Simulation summary

SrIrGe2Si (No. 107)
functional: r2SCAN meta-GGA
Re εr at 633 nm wavelength: -10
imaginary part of the dielectric constant at a wavelength of 633 nm: 16

Pd8AsTe2 (No. 12)
functional: r2SCAN meta-GGA
Re εr at 633 nm wavelength: -1.9
imaginary part of the dielectric constant at a wavelength of 633 nm: 16

Pd3AgHg2 (No. 65)
functional: r2SCAN meta-GGA
Re εr at 633 nm wavelength: -5.4
imaginary part of the dielectric constant at a wavelength of 633 nm: 15

ErNiSn (No. 62)
functional: r2SCAN meta-GGA
Re εr at 633 nm wavelength: 1.8
imaginary part of the dielectric constant at a wavelength of 633 nm: 16

Ca2GaBiP (P21/m)
functional: r2SCAN+rVV10
Re εr at 633 nm wavelength: 8.1
imaginary part of the dielectric constant at a wavelength of 633 nm: 11

MnCr2SbO8 (No. 65)
functional: r2SCAN+U
Re εr at 633 nm wavelength: 5.9
imaginary part of the dielectric constant at a wavelength of 633 nm: 0.73

BaGdCo2O5 (No. 123)
functional: r2SCAN+U
Re εr at 633 nm wavelength: 3.7
imaginary part of the dielectric constant at a wavelength of 633 nm: 1.0

WCrMnGa (No. 216)
functional: r2SCAN meta-GGA
Re εr at 633 nm wavelength: 25
imaginary part of the dielectric constant at a wavelength of 633 nm: 24

FePd3 (No. 166)
functional: r2SCAN meta-GGA
Re εr at 633 nm wavelength: -9.6
imaginary part of the dielectric constant at a wavelength of 633 nm: 22

AgGaAl (No. 107)
functional: r2SCAN meta-GGA
Re εr at 633 nm wavelength: -31
imaginary part of the dielectric constant at a wavelength of 633 nm: 23

ZrNi4Ga3 (No. 166)
functional: r2SCAN meta-GGA
Re εr at 633 nm wavelength: -2.9
imaginary part of the dielectric constant at a wavelength of 633 nm: 16

Au4InSb (No. 13)
functional: r2SCAN meta-GGA
Re εr at 633 nm wavelength: -18
imaginary part of the dielectric constant at a wavelength of 633 nm: 19